tetragonal PdCoCaGe₂ (I-4m2); PBEsol; C13: 83.18 GPa; C33: 165.9 GPa; C44: 52.99 GPa; largest local spin magnetic moment μ_spin: 0.680 μ_B; Poisson's ratio (Voigt–Reuss–Hill average): 0.302; polycrystalline P-wave velocity: 4.793 km/s
y-Y₂Si₂O₇, Cd_{Y} center, substituted fraction x = 1/8; GAM (remark: doubtful: it includes the strain energy of another functional's geometry); substitution energy E_sub: 7.8 eV
GdLuNi4Al10 (C2/m); SevenNet-l3i5 (machine-learned potential); mean atomic volume: 16 Å3/atom
KHoS2 (R-3m); HSE06 (remark: not the ground state); net spin moment: 1.0 μ_B/atom